Calculated properties

With DFT (r2SCAN), we obtain for an O atom (bonded to 1 In, 1 Ga and 2 Zn; 2.80 Å from the defect) at an O vacancy holding one H (charge -1; as H on metal; the missing O was bonded to 2 In, 1 Ga and 1 Zn; nearest metals In at 1.8 Å, In at 2.2 Å, Ga at 2.4 Å, Zn at 2.8 Å and Zn at 3.4 Å) in amorphous In-Ga-Zn oxide (In:Ga:Zn = 2:1:3) (remark: such values missed their lab check; a learned potential made the glass; it may ionize in a larger cell; metals trap two of the electrons, and in HSE06 such forms are almost never as stable as charge +1; includes a lasting rearrangement of the glass) a quadrupole coupling C_Q of ¹⁷O of 2.81 MHz and a field-gradient asymmetry η of 0.77.
With PBEsol ΔSCF on HSE06 geometries, we obtain for an O atom (bonded to 2 Ge at 1.73 to 1.88 Å with an angle of 138°; 0.0 Å from the defect's centre; 4.4 Å into the amorphous GeO2 from the interface) at an O dangling bond (backed by one Ge) (charge -1; 4.4 Å into the amorphous GeO2 from the interface) in a stack of GeO2 on Ge(001) (model 2) (remark: atoms' shifts narrowly missed their lab check; one small model of the interface) a core-level O 1s binding-energy shift (relative to the mean line inside the amorphous GeO2 without the defect) of -1.44 eV, an initial-state part of the O 1s shift (relative to the mean line inside the amorphous GeO2 without the defect) of -1.09 eV and a final-state (screening) part of the O 1s shift (relative to the mean line inside the amorphous GeO2 without the defect) of -0.35 eV.
With PBEsol (partly with r²SCAN force constants) + T-matrix and Boltzmann transport, we obtain for V_Ga in indium gallium zinc oxide (space group R3m) (ordered approximant, net defect charge -3 e, 1×10²⁶ defects/m³, e-ph scattering omitted) (remark: the same calculation in r2SCAN missed its lab check on dopants that give free carriers; the defect's scattering is probably a little low; the real, disordered material conducts heat much less well; a lower structure may have been missed; this charge state may not be the stable one) a lattice thermal conductivity at 300 K (along c) of 12.3 W/(m K).
Calculations on a freestanding 1.3-nm-thick (110)-oriented thin film of scandium trialuminide (space group Pm-3m) (thickness 9 atomic layers, two Al-terminated surfaces, plus an ordered top-side F adlayer, areal density 4.2 at./nm²) with DFT (r2SCAN) yield a density of states at the Fermi level (per atom of the conductor) of 0.390 states/(eV atom).
With hybrid DFT (HSE06), we obtain for a phosphorus atom occupying an oxygen lattice site (P_O) in baddeleyite (zirconia) (Wyckoff 4e, neighbour shell 3 × Zr + 1 × O, d_avg = 2.21 Å) a distance from the P atom to its nearest neighbour, O (charge +7) of 1.57 Å and a displacement of the P atom from the lattice site (charge +7) of 2.30 Å.
With r²SCAN+rVV10, we obtain for a slab of Pca2_1 Hf0.5Zr0.5O2(001) in contact on both sides with the Si face of short-circuited CoSi2(001) electrodes (8 cation planes thick, ordered alloy, fluorite-type CoSi2 strained to fit the film, abrupt single-domain model, polarization counted from cubic fluorite, with 1 O added for each outermost cation at its top interface, at the top electrode) (remark: this method missed its lab check; the electrode is strained by up to 5.1%; an electrode reconstructed; includes any change in the interface's bonding) a change in the electron barrier on polarization switching (pointing away from the electrode minus toward it) of 0.25 eV and an effective screening length of 0.020 Å.
Calculations on an osmium atom occupying an aluminum lattice site (Os_Al) in wurtzite aluminum nitride (μ_tot(q = -1) = 2 μB, μ_tot(q = -2) = 3 μB) with hybrid DFT (HSE06) yield a mass-weighted displacement ΔQ between the charge states (-1/-2) of 9.17 amu^½ Å and a largest displacement of an atom between the charge states (-1/-2) of 0.61 Å.
Calculations on a molybdenum atom occupying an aluminum lattice site (Mo_Al) in alpha-alumina (space group R-3c) (μ_tot(q = 0) = 3 μB, μ_tot(q = -1) = 2 μB) with HISS (remark: a lower electronic state was found; such values missed their lab check) yield a relaxation energy (charge 0, from the geometry of charge -1) of 1.27 eV, a Huang Rhys factor (charge 0, from the geometry of charge -1) of 16, an effective phonon energy (charge 0, along the 0/-1 configuration coordinate) of 71 meV, a relaxation energy (charge -1, from the geometry of charge 0) of 1.19 eV, a Huang Rhys factor (charge -1, from the geometry of charge 0) of 15 and an effective phonon energy (charge -1, along the 0/-1 configuration coordinate) of 68 meV.
With binary-encounter-Bethe (BEB) theory on G0W0 levels//ωB97X-D3(BJ), we obtain for gaseous Pt(CO)3(py) (name: tricarbonyl(pyridine)platinum) (remark: not checked against measurements) a peak total electron-impact ionization cross section of 29.7 Å² and an electron energy at the peak of the ionization cross section of 80 eV.
With ωB97M-V/SMD//B3LYP-D4, we obtain for intermediate IM2 in the Si-Ge bond-breaking reaction of HF2⁻(aq) with the SiGe model cluster Si(GeH3)(OH)2-GeH3 (4 further explicit waters, etchant at 1 mol/L, associative path; at this point: with the bond broken and a new group on the center) an intrinsic atomic orbital charge on the central Si of 1.58 e, an intrinsic atomic orbital charge on the leaving Ge of -0.35 e and a Si-F Wiberg bond order (new bond) of 0.60.
With rev-vdW-DF2 with HSE06 band edges, we obtain for an iron atom occupying an aluminum lattice site (Fe_Al) in Al7BN8 (space group Cm) (ordered alloy, 4b site with 4 N nearest neighbors at an average distance of 1.90 Å, chemical potentials set to those of the pure elements) (remark: not checked against measurements) a formation energy with Fermi level in mid gap of 3.85 eV and a most stable charge with Fermi level in mid gap of 0.00 e.
Calculations on a Ga atom (bonded to 4 O; 2.68 Å from the defect) at interstitial H (charge -1; as H on metal; nearest metals In at 1.8 Å, In at 2.1 Å, Ga at 2.7 Å, Ga at 2.8 Å and In at 3.2 Å) in a-In–Ga–Zn–O with cation ratio In:Ga:Zn = 2:3:1 with DFT (r2SCAN) (remark: such values missed their lab check; a learned potential made the glass; the structure isn't a minimum in HSE06; usually not the lowest form at this charge; includes a lasting rearrangement of the glass) yield a quadrupole coupling C_Q of ⁷¹Ga of -12.0 MHz and a field-gradient asymmetry η of 0.46.
With DFT (LDA), we obtain for an antiparallel bilayer of GaSe-type InS on SnSe2 in AbC AccA stacking (sites lettered from the bottom, anions in capitals, strained to a common lattice) (remark: not checked against measurements) a valence band maximum relative to the vacuum above of -6.146 eV and a conduction band minimum relative to the vacuum above of -5.432 eV.
With optB88-vdW on rev-vdW-DF2 geometries, we obtain for an ordered monolayer of the phosphonic acid C6H2F5O3P (R-PO(OH)2 → RPO3H* + ½ H2, R = pentafluorophenyl) on bare NiAl(110) surface (3.46 molecules/nm², 2 per cell) (remark: not checked against measurements) a reaction energy per molecule (from the uncoated surface and the gas, negative if favourable) of -2.85 eV.
Calculations on a short-circuited W(110)/ZrO2(001)/W(110) capacitor with a polar Pca2_1 film (8 cation planes thick, bcc W strained to fit the film, abrupt single-domain model, polarization counted from cubic fluorite, with 1/2 O removed and 1/2 N added for each outermost cation at its top interface, polarized away from the top interface) with PBEsol with a finer k-mesh on r²SCAN+rVV10 geometries (remark: not checked against measurements; includes any change in the interface's reconstruction) yield an energy change from the stoichiometric interface (relative to O2 and N2 at 0 K, uncorrected) of 1.82 eV per O replaced.
Calculations on a hafnium–carbon defect pair (Hf_Si–C_O) in alpha-quartz silica (ground-state structure at each charge state q) with hybrid DFT (HSE06) (remark: the pair may not be bound; the supercell may bias an open shell's anisotropy; not checked against measurements) yield a change in formation energy at a hydrostatic volume change of -1.5% (charge 0) of 101 meV, a change in formation energy at a hydrostatic volume change of +1.5% (charge 0) of -96 meV, a change in formation energy at -2% biaxial strain in the (001) plane (charge 0) of 264 meV, a change in formation energy at +2% biaxial strain in the (001) plane (charge 0) of -236 meV, a change in formation energy at -1% strain under uniaxial stress along [100] in the most favourable orientation (charge 0) of -12 meV and a change in formation energy at +1% strain under uniaxial stress along [100] in the most favourable orientation (charge 0) of -108 meV.